DFT results

- (110)-oriented LiTaRuSi surface (F-43m), 19.1-Å-thick slab: rev-vdW-DF2 workfunction 3.8 eV